We ran r2SCAN meta-GGA on Sn on La's site in hexagonal La2O3 (P-3m1) (charge +1, on the O site with 4 La at 2.37 to 2.45 Å) and found that its Bader charge of La (one atom 5.4 Å from the defect's centre) is 2.10 e.